Formula & Symmetry & Case & Method & Density of states within about 0.4 eV of the Fermi energy [states/eV per atom] & Degree of spin polarisation around E$_{F}$ [%] & Largest single-site spin moment (m$_{max}$) [μB] \\
\hline
S6 Se1 Sn2 Ta1 Te1 V1 & P3m1, trigonal & +2.4% (0001) biaxial strain & vdW-DF-cx & 0.431 & 38.77 & 1.403 \\